Within PBE, Al10Ni3Rh2 [#123] is found to have a density of states within about 0.4 eV of the Fermi level of 0.424 states/eV per atom.

VHfO4 [#7] (in the HfWO4 lattice) was studied in PBE, where its density of states within about 0.4 eV of the Fermi level equals 0.300 states/eV per atom, its spin polarisation near the Fermi level equals 99.63 % and its largest spin moment on one atom equals 1.011 μB.

MoB2 [P63/mmc] was studied in PBEsol, where its density of states within about 0.4 eV of the Fermi level equals 0.282 states/eV per atom.

Al2Nb3Hf3C4 [#156] (at 8 GPa) was studied in PBEsol, where its density of states within about 0.4 eV of the Fermi level equals 0.311 states/eV per atom.

Mo4S2Se3Te3 [#6] (+1.5% [100] uniaxial strain) was studied in PBE+D3(BJ), where its density of states within about 0.4 eV of the Fermi level equals 0.385 states/eV per atom, its energy relative to the unstrained cell equals 1.894 meV/atom and its uniaxial stress, positive in tension equals 1.976 GPa.

Within SCAN, AgInO [#67] is found to have a density of states within about 0.4 eV of the Fermi level of 0.116 states/eV per atom.

Within RPBE, Ta5NbC6 [Pmmm] (+1.5% biaxial strain in the (001) plane) is found to have a density of states within about 0.4 eV of the Fermi level of 0.324 states/eV per atom.

Within PBE, Ga3O4 [#227] (+1.6% [001] uniaxial strain, lateral dimensions fixed) is found to have a density of states within about 0.4 eV of the Fermi level of 0.207 states/eV per atom, an energy relative to the unstrained cell of 1.841 meV/atom and a uniaxial stress, positive in tension of 3.188 GPa.

Within PBEsol, VTi2WO8 [#21] (+2.4% [010] uniaxial strain) is found to have a density of states within about 0.4 eV of the Fermi level of 0.527 states/eV per atom, a spin polarisation near the Fermi level of 49.69 %, a largest spin moment on one atom of 1.667 μB, an energy relative to the unstrained cell of 0.495 meV/atom and a uniaxial stress, positive in tension of 0.744 GPa.

SbBP2 [#156] (at 3 GPa) was studied in rev-vdW-DF2, where its density of states within about 0.4 eV of the Fermi level equals 0.290 states/eV per atom.

C14 Mn2Ti ((0001)-plane biaxial strain: +2%, cell clamped out of plane) was studied in PBEsol, where its density of states within about 0.4 eV of the Fermi level equals 1.388 states/eV per atom.

Within PBE+D3(BJ), MoReSn2S8 [P3m1] (-2% biaxial strain in the (0001) plane) is found to have a density of states within about 0.4 eV of the Fermi level of 0.255 states/eV per atom, an energy relative to the unstrained cell of 12.18 meV/atom and a mean in-plane stress, positive in tension of -5.091 GPa.